First-principles data

With PBEsol, we obtain for Cs₃Bi₃Te₂SSe₃ (Cm, no. 8) an isotropic shear modulus μ (Hill approximation) of 16.74 GPa, a Hill Young's modulus E_H of 42.63 GPa, a ν (Hill average) of 0.274, a v_L (polycrystal) of 2.946 km s⁻¹ and a transverse elastic wave velocity in the polycrystal of 1.645 km s⁻¹.
With MACE-MPA-0 (machine-learned potential), we obtain for ScPdNiIn (F-43m) an isotropic shear modulus μ (Hill approximation) of 36.23 GPa, a Hill Young's modulus E_H of 97.67 GPa, an elastic constant C11 of 129.1 GPa, an elastic constant C12 of 95.82 GPa, an elastic constant C44 of 60.59 GPa and a ν (Hill average) of 0.348.
With PET-OMat-S (machine-learned potential), we obtain for In₂BN₂P (Imm2, no. 44) an isotropic shear modulus μ (Hill approximation) of 62.23 GPa, a Hill Young's modulus E_H of 159.4 GPa, a ν (Hill average) of 0.281, a v_L (polycrystal) of 5.986 km s⁻¹, a transverse elastic wave velocity in the polycrystal of 3.303 km s⁻¹ and a Θ_D (elastic) of 449.1 K.
Calculations on cubic perovskite CsMgCl₃ with SevenNet-0 (machine-learned potential) yield an isotropic shear modulus μ (Hill approximation) of 15.75 GPa, a Hill Young's modulus E_H of 40.22 GPa, an elastic constant C11 of 48.26 GPa, an elastic constant C12 of 20.87 GPa, an elastic constant C44 of 17.30 GPa and a ν (Hill average) of 0.277.